DFT results

When the Si(NH₂)₂(NHSiH₃)₂ + H₃PO₄ reaction leading to SiH₃(NH₂) + Si(NH₂)₂(NHSiH₃)(OP(O)(OH)₂) in an aqueous medium (undissociated solutes at 1 mol L⁻¹ in pure water, no explicit solvent molecules) is calculated with ωB97M-V/SMD//B3LYP-D4 (remark: checked against only a few measurements), the Gibbs free energy change for the reaction at 25 °C is -66.4 kJ mol⁻¹ and the reaction energy (electronic, no ZPE or thermal corrections) is -76.7 kJ mol⁻¹.

We ran HSE on nitrogen vacancy (V_N) in the vicinity of the Si₄O₅N₂/Si(001) interface (distance to interface 2 = 0.1 Å, in a-Si₄O₅N₂, Si coordination number 3) (remark: one site in one model; a metastable level; the defect moves or rebonds away from this site; includes a wider rearrangement of the stack; this method missed its lab check) and found that its 0/-1 CTL with respect to the VBM of Si is 0.72 eV, its EC − Et (0/-1, Si) is 0.40 eV, its defect level (0/-1) above EV of a-Si₄O₅N₂ is 2.94 eV and its (0/-1) charge transition level below the CBM of amorphous Si₄O₅N₂ is 3.06 eV.